First-principles data

Q: What does MACE-MPA-0 (machine-learned potential) give for monoclinic ordered Ta0.5Nb1.5O5 (space group Pm)?
A: The mixing enthalpy with respect to Pbam Ta2O5 and Pbam Nb2O5 is 0.290 meV atom⁻¹.